Computed values

crystal & space group & system & method & remark & result \\
\hline
InGaZnO4 in a low-density amorphous state at 5.53 g/cm³ & - & Ga atom (bonded to 4 O; 3.86 Å from the defect) at an O vacancy holding two H (charge +2; as one H on metal and a hydroxyl; the missing O was bonded to 2 In, 1 Ga and 1 Zn; nearest metals Ga at 1.7 Å, Zn at 2.0 Å, In at 2.6 Å, In at 2.9 Å and Ga at 3.1 Å) & r2SCAN & not checked against measurements; a learned potential made the glass; without the cell's charged background, about 0.2 eV higher per unit of positive charge; with the core hole its sign may differ & Ga 1s BE shift (initial state only) vs. mean Ga BE of the defect-free film -0.03 eV; Ga 1s binding energy shift in the initial-state approximation, relative to the same atom without the defect -0.18 eV \\
the reaction CCC* → C2* + C* on Ni-terminated δ-Ni2Si(100) (axes b < a < c) & - & - & harmonic transition-state theory on RPBE//rev-vdW-DF2 & the surface itself rearranges & decadic logarithm of the forward rate coefficient in s⁻¹ at 200 °C -2.8; decadic logarithm of the forward rate coefficient in s⁻¹ at 300 °C 0.0; decadic logarithm of the forward rate coefficient in s⁻¹ at 400 °C 1.9; common logarithm of the rate constant of the back reaction in s⁻¹ per site, at 300 °C and unit coverages 1.1 \\
the gas-phase reaction SbCl2(NMe2) → SbCl2 + NMe2 & - & - & ωB97M-V//PBE0-D3(BJ) & not checked against measurements & bond dissociation enthalpy at 298 K 231.5 kJ mol⁻¹; Gibbs free energy of reaction at 298 K and 1 bar 178 kJ mol⁻¹; Gibbs free energy of reaction at 500 K and 1 bar 141 kJ mol⁻¹; Gibbs free energy of reaction at 700 K and 1 bar 105 kJ mol⁻¹ \\
the gas-phase reaction TaI5 + H2 → TaHI4 + HI & - & - & CCSD(T)//PBE0-D3(BJ) & not checked against measurements; the saddle lies below the separated products & enthalpy of activation, ΔH‡, at T = 298 K for a single step, with separated reactants as the zero of enthalpy 92.5 kJ mol⁻¹ \\
hydrogenated amorphous silicon carbonitride (SiCN:H) with 39% H (modelled as Si36N22C28H54) & - & one Kr atom, at one cell's lowest site, centred 2.37 Å from the nearest atom of the undisturbed glass, closest contact Kr to H 2.42 Å, at rest & r²SCAN+rVV10 & the glass is a bond-switching model & q_Bader(Kr) 0.00 e; largest single-atom displacement of the glass network 0.17 Å; strain energy of the glass network 0.04 eV \\
freestanding Hf0.5Zr0.5O2 membrane with (001) faces and 2 cation layers, derived from the tetragonal P42/nmc polymorph & - & indexed with a = 3.6 Å, b = 3.6 Å, c = 5.2 Å, alternating Hf/Zr planes, unpassivated, symmetry imposed & r²SCAN+rVV10 & this method missed its lab check; keeps its phase only while its symmetry is held & Δd_1,2/d_bulk (cation layers counted from the surface, average of both surfaces) 3.5 % \\
a 2-atom Al cluster on bare InP(110) & - & lowest form found, unreacted with the surface & r²SCAN+rVV10 & this method missed its lab check; may include a change of the surface itself; the flat form isn't level & E_b = [n E_adatom/slab − E_cluster/slab − (n − 1) E_slab]/n 0.12 eV; ΔE for detaching one adatom to infinite separation on the surface 0.24 eV \\
hexagonal BN & - & V_B–H_i complex, at the measured lattice, charge -1, spin 1/2, about C2v symmetry, nucleus: H with 1 N at 1.02 Å, part of the defect, 1.87 Å from the atom with the most spin & r²SCAN on HSE06 geometries & - & ¹H Fermi contact coupling 1.18 MHz; axial component b of the ¹H hyperfine tensor (with A∥ = a + 2b) -7.77 MHz; net unpaired spin inside the atomic Voronoi polyhedron 0.023 electrons \\
HCl on non-crystalline HfO2 with 6.7 F per nm² & - & intact molecule, surface coverage 0.84 nm^-2 & r²SCAN+rVV10 & not checked against measurements; one small patch, and a learned potential made the glass; the surface is metastable, as it has a lower form; at best metastable, as a reacted form is lower in r2SCAN+rVV10 & electronic adsorption energy ΔE_ads, exothermic negative -0.64 eV \\
antiparallel bilayer of HfS2 on H-MoTe2 midway between AbA BaC and AbA CbA stacking & - & stacking sequence read from the bottom up, capital letters denote anions, lattice-matched by strain & rev-vdW-DF2 & not checked against measurements; rough, as the gap is nearly or fully closed & potential step (top vacuum minus bottom vacuum) -300.1 mV \\
dimerized Si(100) (2×1) with a single Cl chemisorbed on every dimer atom & - & recoil ejection of SiCl from the surface, one run with SiCl recoiling as a unit at an initial 9.525 eV along the outward normal, bound to the surface by 3 Si–Si bonds, its Si starting 1.94 Å below the uppermost atom, 1.18 nm² supercell at 0 K & r²SCAN molecular dynamics & - & restoring force on the SiCl group at t = 9.72 fs 3.43 eV/Å; restoring force on the SiCl group at t = 20.2 fs 4.71 eV/Å; restoring force on the SiCl group at t = 33.86 fs 3.84 eV/Å; restoring force on the SiCl group at t = 50.64 fs 1.79 eV/Å; restoring force on the SiCl group at t = 69.3 fs 1.45 eV/Å; restoring force on the SiCl group at t = 91.64 fs 1.03 eV/Å \\
the reaction CH3O* → CH3* + O* on Ni(111) & - & - & harmonic transition-state theory on RPBE//rev-vdW-DF2 & - & decadic logarithm of the forward rate coefficient in s⁻¹ at 200 °C -0.9; decadic logarithm of the forward rate coefficient in s⁻¹ at 300 °C 1.6; decadic logarithm of the forward rate coefficient in s⁻¹ at 400 °C 3.3; common logarithm of the rate constant of the back reaction in s⁻¹ per site, at 300 °C and unit coverages -0.1 \\
gaseous MoO2ClBr & - & name: bromochlorodioxomolybdenum & r²SCAN-D4//ωB97X-D3(BJ) & not checked against measurements & IE_v 11.18 eV; AIE 11.13 eV; EA_vert 1.76 eV; adiabatic electron affinity 2.45 eV; vertical detachment energy (VDE) of the anion 2.81 eV \\
amorphous In-Ga-Zn-O (In:Ga:Zn = 4:2:3) & - & Zn atom (bonded to 4 O; 2.44 Å from the defect) at interstitial H (charge +1; as a hydroxyl; nearest metals Zn at 2.3 Å, Zn at 2.4 Å, Zn at 2.4 Å, In at 2.5 Å and Ga at 3.0 Å) & LAK on r²SCAN geometries & such values missed their lab check; a learned potential made the glass & nuclear quadrupole coupling constant C_Q of ⁶⁷Zn -17.2 MHz \\
polar Pca2₁ phase of Hf0.5Zr0.5O2 with 18.8 cat.% Y and compensating vacancies on 4.69% of O sites & - & 0 GPa, Hf13Zr13Y6O61 quasirandom supercell, single configuration, single domain, 1-axis on the long axis, 3-axis on the polarization vector as defined from cubic fluorite & r²SCAN+rVV10 & the polar phase is strongly distorted; a more distorted form of the stress-free polar phase is lower; functionals disagree widely & e33 (clamped-ion) 0.43 C m⁻²; ionic contribution to the piezoelectric coefficient e33 -1.15 C m⁻² \\
amorphous Si3N4 with 4.3 NH2 and 4.3 NH per nm² & - & imidazole adsorbed, 1.16 nm² cell, gas at 10 Pa & transition-state theory on r²SCAN+rVV10 & not checked against measurements; one patch of a glass that a learned potential made; the slab has a lower form & log10(θ) at adsorption-desorption equilibrium for the intact molecule, 250 °C, reactions ignored -4.5 \\
bulk solid phase of LaF3 & P-3c1 & etch reaction LaF3(s) + DME(g) → LaF3(DME)(g) (DME = 1,2-dimethoxyethane) & ωB97M-V//r²SCAN+rVV10 & only r2SCAN+rVV10 has a lab check's verdict & net reaction energy per atom removed 3.16 eV \\
amorphous HfO2 between Ti3AlC(001) electrodes & - & Ti atom (bonded to 2 O at 2.02 to 2.54 Å, 1 C at 2.14 Å and 3 Al at 2.76 to 3.12 Å; in the electrode's outer plane) in a stack & PBEsol ΔSCF on r²SCAN geometries & atoms' shifts narrowly missed their lab check; one small model of the interface; the stack's own moments are left out & Ti 2p3/2 core-level binding energy referenced to E_F and calibrated against one experimental peak 455.24 eV; ΔBE (Ti 2p, vs. electrode-interior mean) 0.62 eV; titanium 2p binding energy shift excluding final-state screening, measured from the average line inside the electrode 0.86 eV; Ti 2p final-state shift (screening part only) relative to the electrode-interior mean -0.24 eV \\
reaction Al(CH3CH(CH2)CH3)(iPr-amd)* → Al(CH3CH(CH2)CH3)* + iPr-amd* on Al/Co-terminated CoAl(110) & - & iPr-amd: N,N'-diisopropylacetamidinate & r²SCAN+rVV10//rev-vdW-DF2 & this method puts whole depositions too far uphill; the slab's lower magnetic state isn't used & energy of reaction with all species adsorbed separately -0.15 eV \\
Si–Ge bond cleavage in SiH2(GeH3)-GeH3 (a cluster model of SiGe) by F⁻ in aqueous solution & - & with 3 extra explicit water molecules and 1 M etchant, via an associative route & ωB97M-V/SMD//B3LYP-D4 & this method missed its lab check & ΔE_el(separated reactants → product complex) -74.1 kJ mol⁻¹ \\
F/W(110) with 7.1 F atoms nm⁻² adsorbed on the originally clean surface & - & periodic surface cell, 0.85 nm² in area & r²SCAN+rVV10 & from a provisional projection & average ICOHP of the F-W bonds for added F coordinated to 2 W -2.96 eV; ICOBI bond index of the F–W bonds, averaged over added F with W coordination number 2 0.31 \\
C2 adsorbed on Ni/Si-terminated NiSi(111) precovered with 13.0 Si per nm² & - & 1.16 nm² cell & optB88-vdW//rev-vdW-DF2 & the same calculation in rev-vdW-DF2 missed its lab check on clean surfaces; the surface itself rearranges & energy of formation from CH4(g) and H2(g) 4.11 eV; ΔΔE_ads vs. clean surface (positive = weaker binding) 0.54 eV \\
Al8Mo3 & C2/m & V_Mo center, cell_angle_beta 101 & PBEsol & the same calculation in r2SCAN missed its lab check on diffusion in compounds; a lower path may exist; the path runs obliquely to this direction & energy barrier for migration in the a direction, E_m 4.22 eV; Q_a (E_f + E_m), stoichiometric crystal at 300 °C 5.87 eV \\
CH3 on CH/Ru(0001) at a precoverage of 13.8 CH/nm² & - & slab area 1.02 × 10⁻¹⁴ cm² per cell & RPBE//rev-vdW-DF2 & the same calculation in rev-vdW-DF2 missed its lab check on clean surfaces & adsorbate binding energy (negative = attractive) -0.03 eV; ΔΔE_ads vs. clean surface (positive = weaker binding) 1.75 eV \\